DFT results

crystal & space group & theory & highest magnetic moment on any atom [μ_B] & saturation magnetization [T] & spin polarization ratio at the Fermi energy (absolute value) [%] & energy change from FM to the most stable non-FM ordering [meV per magnetic atom] \\
\hline
orthorhombic TiFeGe$_2$ & Pbam & DFT (r2SCAN) & 2.43 & 0.00 & 0.00 & -39 \\